Q: What does scalar-relativistic r2SCAN give for an isolated pair of neutral F and Y atoms (lowest electronic state found, positive if the Y end is positive)?
A: The dipole moment μ at an interatomic distance of 1 Å is -3.20 D, the dipole moment μ at an interatomic distance of 1.1 Å is -3.27 D, the dipole moment μ at an interatomic distance of 1.2 Å is -2.79 D, the dipole moment μ at an interatomic distance of 1.3 Å is -2.12 D, the dipole moment μ at an interatomic distance of 1.4 Å is -1.43 D and the dipole moment μ at an interatomic distance of 1.5 Å is -0.79 D.

Task: estimate the ωB97M(2)//PBE0-D3(BJ) result for the gas-phase reaction SbMe2(SH) → SbMe2 + SH (remark: not checked against measurements).
Answer: bond dissociation enthalpy (BDE) at 298 K 273.3 kJ/mol

Q: What does DFT (r2SCAN) give for a Ga atom (neighbours O at 1.83, 1.84 and 1.85 Å; H at 1.59 Å; nearest metal Zn at 2.96 Å; 1.59 Å from the defect) at an O vacancy holding one H (charge -1; as H on metal; the missing O was bonded to 1 In, 2 Ga and 1 Zn; nearest metals Ga at 1.9 Å, Ga at 2.2 Å, In at 2.3 Å, Ga at 2.9 Å and Zn at 3.0 Å) in amorphous InGaZnO4 with a low mass density of 4.75 g cm⁻³ (remark: not checked against measurements; a learned potential made the glass; metals trap two of the electrons, and in HSE06 such forms are almost never as stable as charge +1; without the cell's charged background, about 0.2 eV higher per unit of positive charge; with the core hole its sign may differ)?
A: The Ga 1s XPS binding energy shift (initial-state approximation) referenced to the mean of all Ga sites in the defect-free film is -0.17 eV and the initial-state ΔBE(Ga 1s) vs. the same atom without the defect is -0.23 eV.

Task: estimate the ωB97M-V//r2SCAN+rVV10 result for the reaction Mo(CO)6 → Mo(CO)5* + CO on amorphous Si3N4 bearing 4.3 fluorine atoms and 4.3 NH groups per square nanometer (1.16 nm² supercell) (remark: not checked against measurements; its edge-sharing tetrahedra may be unusually reactive; one patch of a glass that a learned potential made; the slab has a lower form).
Answer: energy of the adsorbed products relative to the separated reactants -0.14 eV, reaction energy from the separated reactants to the separated products 0.11 eV and energy of desorption of the volatile product 0.25 eV

Q: What does DD-r2SCAN + one-dimensional multiphonon theory with HSE06 coupling give for a Ga monovacancy in beta-Ga2O3 in C2/m (on Ga bonded to 4 O at 1.84 Å on average, magnetization 3 μB per cell at charge +2 and 2 μB per cell at charge +1) (remark: the same atoms are lower as another defect; the spin is unsure; the host also self-traps holes; the repulsion is overstated; such values missed their lab check badly, and real capture can be far faster)?
A: The σp (direct multiphonon, 300 K, q = +1) is 1.3e-19 cm².

Q: What does ωB97M-V//ωB97X-D3(BJ) give for gaseous C7H8NO (SMILES COc1ccc([NH])cc1) (remark: not checked against measurements)?
A: The adiabatic ionization energy is 7.02 eV.

Task: estimate the DFT (PBEsol) result for yttrium-doped tetragonal ZrO2 (space group P42/nmc) with Y on 6.25% of its cation sites and compensating vacancies on 1.56% of its O sites (lattice-matched to the polar phase's (111) plane under -1% biaxial strain, own minimum-energy orientation, cation disorder from a single Zr30Y2O63 SQS) (remark: the same calculation in r2SCAN+rVV10 missed its lab check).
Answer: mean strain-clamped static permittivity, electronic plus ionic 44.4, out-of-plane static dielectric constant (constant strain, fourfold axis ~55° from the surface normal) 52.0, lowest principal clamped static permittivity ε^S 22.5, intermediate principal component of the static permittivity tensor (clamped) 43.8 and highest principal component of the static clamped-strain permittivity 66.9

Task: estimate the rev-vdW-DF2//r2SCAN+rVV10 result for the reaction O-[C5H13O2Si]* + MoOCl4 → O-MoCl4(O[C5H13O2Si])* at a full inhibitor layer of trimethoxy(propyl)silane (bound by Si(nPr)(OMe)3 + H* → SiC5H13O2* + CH4O; 2.8 per nm²), less one molecule per cell, on a-SiO2 slab with 4.1 surface OH per nm² (1.45 nm² supercell) (remark: not checked against measurements; one patch of a glass that a learned potential made; the slab has a lower form).
Answer: energy of the adsorbed products relative to the separated reactants 0.07 eV

Task: estimate the RPBE//rev-vdW-DF2 result for transfer of one H atom from adsorbed cyclo[CH2CH2CH2CH2CH2] to the surface, giving cyclo[CH2CH2CH2CH2CH]*, on the silicon-terminated (10-12) facet of NbSi2.
Answer: ETS relative to the gas-phase reactant 1.77 eV

Task: estimate the ωB97M-V//ωB97X-D3(BJ) result for gas-phase fragmentation of the MoSF3⁻ anion to MoF3⁻ and atomic sulfur (remark: not checked against measurements; a ground state's spin is unsure).
Answer: energy of dissociation at 0 K 5.13 eV

Task: estimate the r2SCAN+rVV10 result for the reaction Al-O + H2S → Al-SH + H-O of one molecule with one Al-O bond in Al2O3 (amorphous) (at one 1.88 Å bond picked for a low transition state and for a low product, with the attacked Al bonded to 5 O, and the leaving O to 3 Al at angles of 94° and 131° to the bond, in the product) (remark: a learned potential made the glass; other bonds change too; the attacked bond doesn't fully break).
Answer: d(Al–O) between the attacked and leaving atoms 2.30 Å, distance of the molecule's sulfur atom from the attacked aluminum atom 2.55 Å, d(S_molecule–H_transferred) 2.23 Å and d(O_leaving–H_transferred) 0.99 Å

Task: estimate the DFT (r2SCAN) result for a Co substitutional on Al in B2 RuAl (remark: not checked against measurements).
Answer: isotropic elastic dipole (positive for lattice expansion) -1.5 eV

Q: What does rev-vdW-DF2 give for the saddle-point configuration for an inward N hop at the Ir(111) surface (the most weakly bound atom of an adsorbed layer of 10.3 N atoms/nm² (6 per cell), with the others left on the surface, between its most stable site up to 2.15 Å deep and that 2.15 to 4.3 Å deep)?
A: The vibrational wavenumber of N in the frozen host (lower of two modes normal to the path) is 546 cm-1 and the N vib. freq. (fixed host, higher of 2 modes ⊥ to path) is 808 cm-1.

Task: estimate the optB88-vdW//r2SCAN+rVV10 result for the reaction [C4H9S]* + AlEt3 → Et* + [C4H9S]AlEt2 (AlEt3 = triethylaluminium) at a full inhibitor layer of butanethiol (bound by BuSH → C4H9S* + ½ H2; 5.9 per nm²), less one molecule per cell, on clean Mo(110) surface (1.54 nm² supercell) (remark: not checked against measurements).
Answer: energy of the adsorbed products relative to the separated reactants 0.82 eV

Task: estimate the r2SCAN+rVV10//rev-vdW-DF2 result for the reaction Sc(acac)* → Sc* + acac* on Sc/Si-terminated ScSi(010) (axes c < a < b) (acac: acetylacetonate) (remark: this method puts whole depositions too far uphill; the program warned about an electronic state).
Answer: ΔEr (each adsorbed species calculated separately) 2.45 eV

Task: estimate the DFT (LDA) result for perovskite-type SrZrO3 ((001) thin film at a biaxial misfit strain of +2%, Pnma symmetry, a ≤ b in pseudocubic notation, single-domain state at 0 K, mechanically clamped) (remark: not checked against measurements).
Answer: mean zero-frequency dielectric permittivity ε(0) 39.7, out-of-plane ε(0) 30.7, εs along a 44.1, zero-frequency dielectric constant for E ∥ b 44.1 and c-axis static dielectric constant 30.7

Task: estimate the DFT (LDA) result for In-doped wurtzite GaN with In on 8.33% of cation sites ((0001) film, equibiaxial strain -1%, one SQS realization (Ga44In4N48), single polarization domain) (remark: the same calculation in r2SCAN+rVV10 missed its lab check).
Answer: d33,f (clamped film, out-of-plane) 1.83 pm/V

Q: What does PBE0-D3(BJ)/SMD//B3LYP-D4 with no outer waters and a literature proton hydration energy give for the aqueous equilibrium [SeO3(OH)]⁻ ⇌ [SeO4]²⁻ + H⁺ (remark: the same calculation in ωB97M-V/SMD missed its lab check; the method's mean absolute error on like measurements is 4.1 log units)?
A: The pK_a at 25 °C is 6.5.

Q: What does transition-state theory on ωB97M-V//PBE0-D3(BJ) give for the gas-phase reaction Ge(OiPr)4 + H2O → Ge(OH)(OiPr)3 + iPrOH (remark: not checked against measurements; the barrier from the reactants' complex may be much higher)?
A: The log10 k_eff (s⁻¹) per molecule at 100 Pa co-reactant pressure and 200 °C is -4.6, the log10 k_eff (s⁻¹) per molecule at 100 Pa co-reactant pressure and 300 °C is -3.5 and the log10 k_eff (s⁻¹) per molecule at 100 Pa co-reactant pressure and 400 °C is -2.7.

Task: estimate the r2SCAN+rVV10 result for polar orthorhombic (Pca21) ZrO2 with Ti on 25% of the cation sites (stress-free, one quasi-random Zr24Ti8O64 cell, uniform polarization reversal with oxygen crossing the cation planes, through Pbcm) (remark: this method missed its lab check; real films switch at far lower fields).
Answer: intrinsic coercive field for forward switching, from the steepest slope of the energy path 9.8 MV/cm and intrinsic coercive field from the maximum slope of the switching path, backward 10.8 MV/cm

Task: estimate the ωB97M-V/C-PCM//B3LYP-D4 result for the aqueous oxidation of the Si-P bond of SiH2(OH)-PH2 (a cluster model of phosphorus-doped silicon) by H2O2 (3 further explicit waters, etchant at 1 mol/L, multistep oxidation) (remark: this method missed its lab check; in ωB97M-V/SMD it lies below a neighboring minimum, so is no barrier from that side).
Answer: activation free energy ΔG‡ from the isolated reactants to TS1 at 25 °C (H transfer with formation of the Si-O bond) 74.9 kJ/mol

Q: What does DFT (r2SCAN) give for a free-standing 0.58 nm diameter [110] nanowire of WSi2 in I4/mmm (9 atoms per repeat, as W3Si6) (remark: partly reconstructed from the ideal cut; magnetic here, unlike the bulk, perhaps spuriously)?
A: The density of states at the Fermi level is 0.411 states/(eV atom).

Q: What does ωB97M-V//ωB97X-D3(BJ) give for the gas-phase dissociative electron attachment e⁻ + SiClBr2I → SiClBr2 + I⁻ (remark: not checked against measurements)?
A: The 0 K thermochemical threshold energy is 0.06 eV.

Task: estimate the PBEsol ΔSCF on r2SCAN+rVV10 geometries result for a surface In atom (bonded to 5 O, and to S of the adsorbate; 0.8 Å below the adsorbate-free surface's top heavy atom; one of 2 alike) beside reacted EtSH (split into C2H5S (on In) and H (on O)) on clean (111) facet of bixbyite-structured In2O3 (adsorbed at an areal density of 0.56/nm²) (remark: its lab check passed, but had no case like this; other products may be lower).
Answer: In 3d5/2 binding energy shift relative to the substrate peak 0.05 eV